DFT results

When the band of the in-plane vibration of H bonded to three Ru (the lower in wavenumber of 2 such; one mode per cell) at the reacting site after the step EtSH → SEt* + H* (EtSH dissociates at a bond to H) on clean Ru(0001) (1.0 nm² cell) is calculated with r2SCAN+rVV10 (remark: not checked against measurements; the product may have lower forms), the IIR per cell (E ⊥ surface) is 0.0 km/mol.
When the gas-phase dissociative electron attachment e⁻ + SiF(OMe)2 → SiF(OMe)⁻ + OCH3 is calculated with r2SCAN-D4//ωB97X-D3(BJ) (remark: not checked against measurements), the thermochemical reaction threshold ΔE(0 K) is 2.72 eV.
We ran r2SCAN+rVV10 on wurtzite Al0.67Sc0.33N with In on 16.7% of the cation sites (stress-free, one quasi-random Al24Sc16In8N48 cell) and found that its mean BEC of N perpendicular to c is -2.79 e and its mean Z*∥(N), parallel to c is -2.95 e.
When a Si vacancy defect (Vac_Si) in HfSiO₄ in I4₁/amd (charge 0, spin 1, about C1 symmetry, nucleus: O with 1 Si at 1.63 Å and 2 Hf at 2.15 to 2.23 Å, 3.28 Å from the atom with the most spin) is calculated with DD-PBE0 on HSE06 geometries (remark: a lower, rearranged state exists; the state is in doubt), the ¹⁷O hyperfine coupling (Axx + Ayy + Azz)/3 is -1.58 MHz, the ¹⁷O axial hyperfine parameter b with A∥ = a + 2b is -1.29 MHz and the net spin within the atom's Voronoi cell is 0.012 electrons.
When the gas-phase oxidative addition Pt(CH3)2(cod) + CH4 → PtH(CH3)3(cod) (cod: 1,5-cyclooctadiene) is calculated with ωB97M-V//ωB97X-D3(BJ) (remark: this method missed its lab check on activation energies), the activation enthalpy at 298 K relative to the separated reactants on the singlet surface is 204.9 kJ/mol.
When a H–C defect pair (Hᵢ–Cᵢ) in 4H-SiC (in its lowest form at each charge) is calculated with DD-r2SCAN (remark: not checked against measurements), the min eig(Pij), elastic dipole tensor, q = +1, EF − E_VBM = 0 (positive for expansion) is 12.0 eV, the middle principal elastic dipole moment at charge +1, Fermi level at VBM (sign convention: positive expands the crystal) is 15.4 eV and the highest elastic dipole principal value for the defect with charge +1, Fermi level at the top of the valence band (expansion positive) is 31.3 eV.
When Al-doped rutile TiO₂ with 2 Al replacing Ti and 1 O vacancy per 16 formula units (lowest arrangement found, (100) film at +1% biaxial strain, space group P1, the ideal rutile cell's axes, single domain at 0 K and fixed strain) is calculated with r2SCAN+rVV10 with PBEsol's Born charges and ε∞ (remark: this method missed its lab check; the rutile cell can't hold a distortion that may lower it; the cell is polar, so this may be a frozen ferroelectric's response; undoped rutile TiO2 comes out much too soft), the ⟨εs⟩ is 186, the static dielectric constant perpendicular to the film is 97.1, the static k-value in the a direction is 97.7, the static dielectric constant along b is 110 and the static dielectric constant along c is 349.
When As on N's site next to As on N's site in wurtzite GaN in P63mc (charge 0, atom: N with 4 Ga at 1.91 to 1.95 Å, 3.4 Å from the defect) is calculated with PBEsol ΔSCF on r2SCAN geometries (remark: such values missed their lab check), the N 1s core-level binding energy shift from the defect-free crystal is -0.11 eV.
We ran DD-PBE0 on F_O in amorphous In-Ga-Zn-O (In:Ga:Zn = 4:2:3) (at an O site originally bonded to Ga at 1.89 Å, Ga at 1.92 Å, In at 2.29 Å, In at 2.30 Å, Fermi level at the conduction band minimum, against ½F2 and ½O2) (remark: a learned potential made the glass; not checked against measurements; one site in one model) and found that its defect formation energy, q = +1 is -0.49 eV and its defect formation energy, q = -1 is 0.95 eV.
When a free-standing slab model of the (101) surface of polar orthorhombic Pmn2_1 HfO₂ containing 2 cation layers (indexed on a 3.4 × 5.1 × 3.8 Å cell, bare, faces named by its polarization as cut) is calculated with r2SCAN+rVV10 (remark: not checked against measurements; the film left that phase as it relaxed, and what it became depends on the search), the average cation Bader charge in cation layer 1 (counted from the positive polar surface) is 2.58 e and the average cation Bader charge in cation layer 2 (counted from the positive polar surface) is 2.58 e.
When HCOOH* → HCOO* + H* on Rh(111) already carrying 4.0 × 10¹⁴ C adatoms/cm² (1.01 nm² cell) is calculated with RPBE//rev-vdW-DF2, the ETS − EIS, with the adsorbed reactant as initial state is 0.74 eV and the reverse barrier height, Eb,rev, from products at infinite separation on the surface is 0.78 eV.
We ran r2SCAN on r2SCAN+rVV10 geometries on the reaction Si-O + NH3 → Si-NH2 + H-O of one molecule with one Si-O bond in standard-density a-SiO₂ network prepared by the bond-switch technique (at one 1.64 Å bond picked for a low product, with the attacked Si bonded to 4 O, and the leaving O to 2 Si at an angle of 143° to the bond) (remark: the same calculation in r2SCAN+rVV10 missed its lab check on reaction energies; the glass is a bond-switching model) and found that its reaction energy ΔE referenced to the isolated molecule and the bare glass, negative if favorable is -0.22 eV.
When the gas-phase dissociative ionization e⁻ + CF3CHFCF3 → i-C3F7 + H⁺ + 2 e⁻ (parent molecule: 1,1,1,2,3,3,3-heptafluoropropane) is calculated with ωB97M-V//ωB97X-D3(BJ), the thermochemical reaction threshold ΔE(0 K) is 17.78 eV.
We ran ωB97M-V//ωB97X-D3(BJ) on the gas-phase dissociative ionization e⁻ + GeMe2(SiH3) → GeMe2⁺ + SiH3 + 2 e⁻ (remark: not checked against measurements) and found that its thermochemical reaction threshold ΔE(0 K) is 9.71 eV.
When a Ga atom (bonded to 4 O at 1.83 to 1.88 Å) in reduced-density amorphous InGaZnO₄ (ρ = 4.75 g cm⁻³) (defect-free, quenched sample 1) is calculated with HSE06 on r2SCAN geometries (remark: such values missed their lab check; a learned potential made the glass), the ⁷¹Ga quadrupole coupling constant (C_Q) is -14.1 MHz.
We ran optB88-vdW//rev-vdW-DF2 on the surface reaction AlH₂I_ads → AlHI_ads + H_ads on single-crystal Cu(111) (remark: the same calculation in rev-vdW-DF2 missed its lab check) and found that its ETS − EIS, with the adsorbed reactant as initial state is 0.12 eV and its transition-state level on the energy profile, with the gas-phase reactant as zero is -1.77 eV.
We ran r2SCAN+rVV10 on an antipolar o-Hf₀.₅Zr₀.₅O₂ (010) film (Pbca, freestanding, 6 cation layers thick) (indexed on a 10.0 × 5.2 × 5.1 Å cell, Hf and Zr in alternate planes, bare) (remark: not checked against measurements) and found that its mean bond distance from O to its 2 nearest-neighbor cations at the surface where the vacuum level is higher is 1.96 Å, its mean net atomic charge from Bader analysis for oxygen bonded to 2 cations at the surface with the higher vacuum energy level is -1.21 e, its mean bond distance from O to its 3 nearest-neighbor cations at the surface where the vacuum level is higher is 2.09 Å, its mean net atomic charge from Bader analysis for oxygen bonded to 3 cations at the surface with the higher vacuum energy level is -1.32 e, its mean bond distance from O to its 4 nearest-neighbor cations at the surface where the vacuum level is higher is 2.26 Å and its mean net atomic charge from Bader analysis for oxygen bonded to 4 cations at the surface with the higher vacuum energy level is -1.38 e.
We ran r2SCAN+rVV10 on Hf(NMe2)4 adsorbed on bare TiN(111), ending in Ti (coverage 0.68 per nm², intact) (remark: the slab's magnetism is unchecked; the slab's magnetism is probably much exaggerated; at best metastable, as a reacted form is lower in r2SCAN+rVV10) and found that its net charge of the adsorbed species by Bader partitioning is -1.14 e, its work function change upon adsorption is -1.34 eV and its absolute Hirshfeld spin moment of the adsorbate is 0.77 Bohr magnetons.
We ran LC-ωPBE-D3(BJ)/SMD//B3LYP-D4 on aq. HO₂⁻ oxidation of Si(OH)₃-SiH₂OH (Si-Si bond, Si cluster model) (3 further explicit waters, etchant at 1 mol/L, multistep oxidation) (remark: this method missed its lab check; the change with temperature is unreliable; rough, as its top isn't a saddle) and found that its lg(k/s⁻¹) per bond from Eyring theory at 80 °C and c(etchant) = 1 mol/L is 5.7.
We ran transition-state theory with Eckart tunneling on ωB97M-V//ωB97X-D3(BJ) on the gas-phase addition pathway from MoO₂Cl₂ + Si₂H₆ to MoO(SiH₃O)(SiH₃)Cl₂ (remark: not checked against measurements; may be far slower at low pressure) and found that its log₁₀ of the rate coefficient in cm³ molecule⁻¹ s⁻¹ at 100 °C in the high-pressure limit is -32.9, its log₁₀ of the rate coefficient in cm³ molecule⁻¹ s⁻¹ at 200 °C in the high-pressure limit is -29.1, its log₁₀ of the rate coefficient in cm³ molecule⁻¹ s⁻¹ at 300 °C in the high-pressure limit is -26.6 and its log₁₀ of the rate coefficient in cm³ molecule⁻¹ s⁻¹ at 400 °C in the high-pressure limit is -24.8.
We ran optB88-vdW//rev-vdW-DF2 on CH₃CHC adsorbed on the Mo (321) facet (remark: the same calculation in rev-vdW-DF2 missed its lab check) and found that its formation energy relative to CH₄(g) and H₂(g) is 1.69 eV.
We ran rev-vdW-DF2 on the surface reaction Ti(CH₃)Cl₃(ads) + SiI₃(ads) → Ti(CH₃)Cl₂(ads) + SiClI₃(ads) on Si-terminated C54 TiSi₂(111) (remark: this method missed its lab check; close to its periodic image, so may depend on the cell's size; further bonds break past the saddle) and found that its E_act vs. separately adsorbed reactants is 1.27 eV.
When the gas-phase reaction CH2CCHC(CH2)OH → CH2CCHC(CH2)O + H is calculated with CCSD(T)//PBE0-D3(BJ) (remark: not checked against measurements), the reaction enthalpy at 298 K is 355.1 kJ/mol.
We ran r2SCAN on HSE06 geometries on a N–N defect pair (N_O–N_O) in alpha-Al₂O₃ (charge -1, spin 1/2, about C1 symmetry, nucleus: Al with 2 N at 1.84 to 1.99 Å and 4 O at 1.87 to 2.09 Å, 1.99 Å from the atom with the most spin) and found that its net spin within the atom's Voronoi cell is 0.000 electrons.
When one impact of a neutral 50 eV Ar atom on Si(100)-(2×1), with one H on each dimer atom (incident along the normal, on a line that passes 1.92 Å from Si 1.2 Å below the top and 0.14 Å from Si 2.5 Å below the top, slab at 0 K, depths below the host's highest atom, negative above it) is calculated with r2SCAN molecular dynamics (remark: one trajectory, not a mean), the kinetic energy carried by the projectile 27 fs into the trajectory is 23.75 eV, the kinetic energy carried by the projectile 28.2 fs into the trajectory is 16.10 eV, the kinetic energy carried by the projectile 122.5 fs into the trajectory is 0.22 eV, the kinetic energy carried by the projectile 247.9 fs into the trajectory is 0.06 eV, the kinetic energy carried by the projectile 373.3 fs into the trajectory is 0.07 eV and the kinetic energy carried by the projectile 498.7 fs into the trajectory is 0.06 eV.
When InP (F-43m) with Mg on 3.12% of the In sites (6.1×10²⁰ cm⁻³) (periodic array of neutral dopants, at the undoped r2SCAN+rVV10 lattice, no spin-orbit coupling) is calculated with r2SCAN (remark: not checked against measurements), the rigid-band Fermi energy measured downward from the valence band edge of the dopant-free host at matched hole density is 0.175 eV and the D(EF) for rigid bands of the pure host at matched hole density is 5.3e+21 per eV per cm³.
When P replacing Ni at the Σ9 (221) symmetric tilt boundary about [11̄0] in CsCl-type NiAl (one solute atom per 0.74 nm²) is calculated with RPBE (remark: not checked against measurements; the cut leaves faces that lie above the crystal's plain ones), the change in Griffith work of interfacial separation per solute atom (Rice-Wang, negative if embrittling), solute at the energetically preferred site on either fracture surface is -1.87 eV.
When an O atom (bonded to 4 In; 1.79 Å from the defect) at an O vacancy (charge +2; the missing O was bonded to 2 In and 2 Zn; nearest metals In at 2.0 Å, Zn at 2.4 Å, In at 2.7 Å, Zn at 2.8 Å and In at 3.4 Å) in amorphous phase of In-Ga-Zn-O with 4:1:1 cation stoichiometry is calculated with r2SCAN (remark: not checked against measurements; a learned potential made the glass; includes a lasting rearrangement of the glass; without the cell's charged background, about 0.2 eV higher per unit of positive charge; with the core hole its sign may differ), the initial-state contribution to the O 1s binding energy shift from the average over O atoms in the defect-free film is 0.39 eV and the initial-state chemical shift of the O 1s XPS binding energy from the same atom's defect-free value is 0.74 eV.
When an O atom (neighbours Ga at 1.90 Å (which has 4 O), Ga at 1.90 Å (4 O), Ga at 2.04 Å (4 O); 2.67 Å from the defect) at an O vacancy holding one H (charge -1; as H on metal; the missing O was bonded to 2 Ga and 1 Zn; nearest metals In at 1.8 Å, Zn at 2.1 Å, Ga at 2.7 Å, In at 3.0 Å and Ga at 3.1 Å) in amorphous phase of In-Ga-Zn-O with 1:1:2 cation stoichiometry is calculated with LAK ΔSCF on r2SCAN geometries (remark: not checked against measurements; a learned potential made the glass; it may ionize in a larger cell; metals trap two of the electrons, and in HSE06 such forms are almost never as stable as charge +1; without the cell's charged background, about 0.2 eV higher per unit of positive charge), the O 1s XPS binding energy shift vs. the mean over O atoms in the defect-free film is 0.45 eV.
When HfO₂ in the tetragonal P42/nmc structure with Y replacing 6.25% of the cations, charge-balanced by vacancies on 1.56% of the O sites (clamped to the polar phase's (001) plane at +2% biaxial strain, in its own lowest orientation, one quasi-random Hf30Y2O63 cell) is calculated with PBEsol (remark: not checked against measurements; the tetragonal cell is distorted, and is tetragonal only on average), the shortest pseudocubic lattice parameter is 5.073 Å, the intermediate-length cell edge in the pseudocubic setting is 5.134 Å and the maximum pseudocubic lattice parameter is 5.346 Å.
When a free pair of neutral magnesium and potassium atoms (lowest electronic state found, positive if the K end is positive) is calculated with scalar-relativistic r2SCAN, the dipole moment μ at an interatomic distance of 2.6 Å is 0.71 D, the dipole moment μ at an interatomic distance of 2.8 Å is 1.26 D, the dipole moment μ at an interatomic distance of 3 Å is 1.70 D, the dipole moment μ at an interatomic distance of 3.25 Å is 2.06 D and the dipole moment μ at an interatomic distance of 3.5 Å is 2.29 D.
We ran r2SCAN on an O atom (bonded to 2 In and 2 Zn; 3.60 Å from the defect) at an O vacancy (charge 0; the missing O was bonded to 2 In and 2 Zn; nearest metals Zn at 1.7 Å, In at 1.8 Å, In at 2.1 Å, Zn at 2.9 Å and Zn at 3.5 Å) in amorphous indium-zinc oxide (1:2 In:Zn) (remark: not checked against measurements; a learned potential made the glass; it may ionize in a larger cell; with the core hole its sign may differ) and found that its initial-state contribution to the O 1s binding energy shift from the average over O atoms in the defect-free film is 0.11 eV and its initial-state chemical shift of the O 1s XPS binding energy from the same atom's defect-free value is -0.04 eV.